Calculations on the (110) face of Zn2SnO4 (zinc orthostannate) (space group Cmmm) (14.4 Å slab) with HSE06 yield a γ_surf of 0.4 J/m².